Computed values

| compound | system | method | remark | thickness-extensional coupling factor squared, k_t² [%] |
|---|---|---|---|---|
| wurtzite AlN with Ca on 25% of the cation sites and Hf on 25% of the cation sites | stress-free, one quasi-random Al24Ca12Hf12N48 cell | r2SCAN+rVV10 | this method missed its lab check | 26.3 |
| w-GaN:Y with Y at 50% of cation sites | zero stress, one Ga24Y24N48 special quasirandom structure (SQS) | r2SCAN | not checked against measurements | 19.4 |
| Mg/Hf co-substituted wurtzite AlN with cation-site fractions of 8.33% Mg and 8.33% Hf | (0001) film, -1% biaxial strain, one Al40Mg4Hf4N48 SQS | r2SCAN+rVV10 | this method missed its lab check | 8.4 |
| wurtzite AlN with In on 16.7% of the cation sites, with the dopants filling whole columns along c | stress-free, Al40In8N48 cell | LDA | the same calculation in r2SCAN+rVV10 missed its lab check | 6.7 |
| w-AlN:Er with Er at 41.7% of cation sites | zero stress, one Al28Er20N48 special quasirandom structure (SQS) | r2SCAN+rVV10 | this method missed its lab check | 17.5 |
| w-Al0.67Sc0.33N:Ga with Ga at 8.33% of cation sites | (0001) film, 0% biaxial strain, one Al28Sc16Ga4N48 SQS | r2SCAN+rVV10 | this method missed its lab check | 19.8 |
| Ca/Sn co-substituted wurtzite GaN with cation-site fractions of 12.5% Ca and 12.5% Sn | zero stress, one Ga36Ca6Sn6N48 special quasirandom structure (SQS) | r2SCAN+rVV10 | not checked against measurements | 3.8 |
| Sr/Ge co-substituted wurtzite AlN with cation-site fractions of 4.17% Sr and 4.17% Ge | zero stress, one Al44Sr2Ge2N48 special quasirandom structure (SQS) | PBEsol | the same calculation in r2SCAN+rVV10 missed its lab check | 7.0 |
| Mg/Si co-substituted wurtzite GaN with cation-site fractions of 8.33% Mg and 8.33% Si | (0001) film, -2% biaxial strain, one Ga40Mg4Si4N48 SQS | LDA | not checked against measurements | 0.9 |
| wurtzite AlN with Sc on 41.7% of the cation sites | (0001) film at +3% biaxial strain, one quasi-random Al28Sc20N48 cell | r2SCAN | the same calculation in r2SCAN+rVV10 missed its lab check; functionals disagree widely | 47.8 |
| w-ZnO:Be with Be at 25% of cation sites | (0001) film, +2% biaxial strain, one Zn36Be12O48 SQS | r2SCAN | not checked against measurements | 9.9 |
| w-AlN:Sc with Sc at 45.8% of cation sites | zero stress, one Al26Sc22N48 special quasirandom structure (SQS) | HSE06 | the same calculation in r2SCAN+rVV10 missed its lab check; functionals disagree widely | 36.5 |
| wurtzite AlN with Mg on 8.33% of the cation sites and Si on 8.33% of the cation sites | (0001) film at -3% biaxial strain, one quasi-random Al40Mg4Si4N48 cell | LDA | the same calculation in r2SCAN+rVV10 missed its lab check | 3.3 |
| wurtzite GaN with Sc on 25% of the cation sites | (0001) film at -2% biaxial strain, one quasi-random Ga36Sc12N48 cell | r2SCAN | not checked against measurements | 2.4 |
| Mg/Ta co-substituted wurtzite AlN with cation-site fractions of 25% Mg and 12.5% Ta | (0001) film, 0% biaxial strain, one Al30Mg12Ta6N48 SQS | LDA | the same calculation in r2SCAN+rVV10 missed its lab check | 19.0 |
| w-ZnS:Ca with Ca at 16.7% of cation sites | zero stress, one Zn40Ca8S48 special quasirandom structure (SQS) | PBEsol | not checked against measurements; functionals disagree widely | 6.8 |